{"compound": "single Ni adatom on a pseudomorphic Ni monolayer on Cu(100)", "method": "transition-state theory on RPBE with PBEsol's prefactor", "remark": "not checked against measurements; the added element's arrangement is assumed", "surface-diffusion hop rate per path, lowest-barrier direction, 25 °C [s⁻¹]": 0.0044, "surface-diffusion hop rate per path, lowest-barrier direction, 100 °C [s⁻¹]": 4.6, "surface-diffusion hop rate per path, lowest-barrier direction, 250 °C [s⁻¹]": 12000, "surface-diffusion hop rate per path, lowest-barrier direction, 400 °C [s⁻¹]": 1e+06}
{"compound": "a single W adatom on one layer of pseudomorphic Pt on W(110)", "method": "transition-state theory on RPBE with r²SCAN+rVV10's prefactor", "remark": "not checked against measurements; the added element's arrangement is assumed", "surface-diffusion hop rate per path, lowest-barrier direction, 25 °C [s⁻¹]": 1.4e-08, "surface-diffusion hop rate per path, lowest-barrier direction, 100 °C [s⁻¹]": 0.00018, "surface-diffusion hop rate per path, lowest-barrier direction, 250 °C [s⁻¹]": 8.0, "surface-diffusion hop rate per path, lowest-barrier direction, 400 °C [s⁻¹]": 3100}